{"compound": "orthorhombic Ga5NP4(100) surface", "space_group": "Imm2, orthorhombic", "system": "thickness t = 3.7 Å", "method": "PBEsol", "electron affinity [eV]": 3.78}
{"compound": "rhombohedral In3Mg2", "space_group": "R-3m, rhombohedral", "method": "r2SCAN+rVV10", "ΔEf [eV/atom]": -0.09}
{"compound": "orthorhombic AuMg2Ba(001) surface", "space_group": "Cmcm, orthorhombic", "system": "thickness t = 8.4 Å", "method": "BEEF-vdW", "remark": "doubtful: it includes the strain energy of another functional's geometry", "surface energy [J/m2]": 0.65}
{"compound": "orthorhombic Al5Pd2Ba(010) surface", "space_group": "Immm, orthorhombic", "system": "thickness t = 11.0 Å", "method": "HSE06", "WF [eV]": 3.41}
{"compound": "orthorhombic Fe5AlV2", "space_group": "C222, orthorhombic", "method": "r2SCAN", "remark": "doubtful: the cell and its end members may not have kept one structure", "VAl3–VFe3 mixing energy (I4/mmm endmembers as reference) [meV per atom]": 7.021}
{"compound": "KAuC2", "space_group": "P4/mmm", "system": "neutral Au interstitial, 32-atom cell", "method": "HSE06", "calculated widest band gap in the vicinity of the Fermi level [eV]": 1.973, "calculated HOMO-LUMO gap [eV]": 0.000}
{"compound": "trigonal Al4Cu2AgIr", "space_group": "P3m1, trigonal", "system": "neutral Ag vacancy defect (v_Ag), supercell size: 32 atoms", "method": "r2SCAN", "mean density of states in a window of roughly ±0.4 eV centred on EF [states/eV per atom]": 0.238}
{"compound": "TiAg4", "space_group": "I4/m", "system": "(100) surface, 16.1 Å film", "method": "r2SCAN+SOC", "calculated band gap [eV]": 0.00}
{"compound": "ScTaO4", "space_group": "Pmn21", "method": "LDA", "remark": "doubtful: it includes the strain energy of another functional's geometry", "ΔEf [eV/atom]": -3.40}
{"compound": "cubic AlAg", "space_group": "Fd-3m, cubic", "system": "Zn replacing Al (Zn_Al), 1 out of 16", "method": "rMS-RPBEl", "remark": "doubtful: it includes the strain energy of another functional's geometry", "ΔE_sub [eV]": 0.15}
{"compound": "monoclinic PtHf2S6", "space_group": "C2/m, monoclinic", "method": "r2SCAN+D3(BJ)", "calculated band gap [eV]": 1.38}
{"compound": "cubic AlCo2Ta", "space_group": "Fm-3m, cubic", "system": "Pd replacing Al (Pd_Al), 1 out of 8", "method": "r2SCAN", "length of lattice vector a [angstrom]": 5.918, "mean dopant-site bond length (CN = 8) [angstrom]": 2.648, "relative change in volume per atom [%]": -0.175}